According to DFT (PBEsol), a sheet of NbSSe (remark: doubtful) has a work function of 5.7 eV.

According to WC, α-iron (111) (4.0 Å thick) has a density of states within about 0.2 eV of the Fermi level of 1.318 states/eV per atom, a spin polarisation near the Fermi level of 7.19 % and a largest spin moment on one atom of 2.720 μB.

At the DFT-LDA level, ZrNBr (space group Pmmn) shows a theoretical smallest direct gap of 1.641 eV.

According to DFT (PBE), Mn₆FeCu (space group Pm3̄, #200) (remark: doubtful) has a lattice constant a of 4.423 Å.